First-principles data

1. NbWS$_4$ (P$\bar{3}$m1, No. 164), -2.25% biaxial (0001) strain at constant perpendicular cell length: PBE+D3(BJ) mean distance to the nearest neighbour 2.419 Å, shortest distance from Nb to its first shell of neighbours 2.433 Å, longest distance from Nb to its first shell of neighbours 2.435 Å
2. Ga2TeSe (R3m): PBE+D3(BJ) mean distance to the nearest neighbour 2.518 Å, lattice constant a 3.940 Å, lattice constant c 24.21 Å, mean distance from the Ga site to its 4 nearest neighbours 2.552 Å
3. TiTaRuCo (P4mm), +3% biaxial strain in the (110) plane, other dimensions held: DFT-PBE mean distance to the nearest neighbour 2.678 Å, shortest distance from Ta to its first shell of neighbours 2.695 Å, longest distance from Ta to its first shell of neighbours 3.252 Å
4. Hf5CN4 (C2/m), -1.5% uniaxial strain along [010], other dimensions held: DFT-PBE mean distance to the nearest neighbour 2.247 Å, shortest distance from Hf to its first shell of neighbours 2.243 Å, longest distance from Hf to its first shell of neighbours 2.309 Å
5. TaCu (Cmmm, No. 65), lattice fixed to that of TaAg: DFT-PBE mean distance to the nearest neighbour 2.760 Å, mean distance from the Cu site to its 14 nearest neighbours 3.046 Å
6. Hf2GeSiO8 (Pmmm), on the lattice of Pb2GeSiO8: DFT-PBEsol mean distance to the nearest neighbour 1.967 Å, mean distance from the Hf site to its 6 nearest neighbours 2.074 Å
7. Ni$_3$Bi$_4$ (C2/m, No. 12), +3% biaxial (001) strain at constant perpendicular cell length: DFT-PBE mean distance to the nearest neighbour 2.789 Å, shortest distance from Bi to its first shell of neighbours 2.783 Å, longest distance from Bi to its first shell of neighbours 2.862 Å
8. GaTe, sheet, -0.75% uniaxial strain along a shortest lattice vector: DFT-PBEsol mean distance to the nearest neighbour 2.548 Å, height between the outermost atoms 5.000 Å, shortest distance from Ga to its first shell of neighbours 2.436 Å, longest distance from Ga to its first shell of neighbours 2.664 Å, transverse strain in the plane 0.171 %